First-principles data

Ga substituting for Zn in Mg2CdZnO4 (space group P4mm) (1 in 4) was studied in GGA-PBE, where its cell parameter a equals 3.070 Å, its c lattice constant equals 9.663 Å, its doped-site bond distance d<sub>avg</sub>, averaged over the 5 nearest neighbours equals 2.035 Å and its change in cell volume per atom equals 3.159 %.